Simulation summary

r2SCAN+rVV10 gives Sc+P co-substituted HfO2 with the tetragonal P42/nmc structure (cation-site fractions: 3.12% Sc, 3.12% P) (zero external stress, random alloy modelled by one Hf30ScPO64 SQS) an effective coordination number of Sc of 6.5, a d_mean(Sc), bond length of 2.167 Å, an effective coordination number of Hf of 6.5, a d_mean(Hf), bond length of 2.128 Å, an effective coordination number of P of 4.0 and a d_mean(P), bond length of 1.563 Å.
r2SCAN+rVV10 gives Sc:ZrO2 in the antipolar Pbca phase, 12.5 cation% Sc, with compensating V_O on 3.12% of O sites (epitaxially strained to the (001) plane of the polar phase at +2% biaxial strain, in its own lowest-energy orientation, single Zr28Sc4O62 SQS) an effective coordination number of Sc of 6.3, a d_mean(Sc), bond length of 2.155 Å, an effective coordination number of Zr of 6.6, a d_mean(Zr), bond length of 2.149 Å, an effective coordination number of O of 3.4 and a d_mean(O), bond length of 2.149 Å.
r2SCAN+rVV10 predicts that polar orthorhombic (Pca21) HfO2 with Sc on 6.25% of the cation sites and P on 6.25% of the cation sites (zero external stress, random alloy modelled by one Hf28Sc2P2O64 SQS) has an effective coordination number of Sc of 6.0, a d_mean(Sc), bond length of 2.121 Å, an effective coordination number of Hf of 6.3, a d_mean(Hf), bond length of 2.113 Å, an effective coordination number of P of 4.4 and a d_mean(P), bond length of 1.617 Å.
r2SCAN+rVV10 gives Sc,H-codoped monoclinic ZrO2 (P21/c) with Sc on 6.25% of cation sites and H on 3.12% of anion sites (zero external stress, random alloy modelled by one Zr30Sc2O62H2 SQS) an effective coordination number of Sc of 6.8, a d_mean(Sc), bond length of 2.149 Å, an effective coordination number of Zr of 6.7, a d_mean(Zr), bond length of 2.138 Å, an effective coordination number of O of 3.5 and a d_mean(O), bond length of 2.140 Å.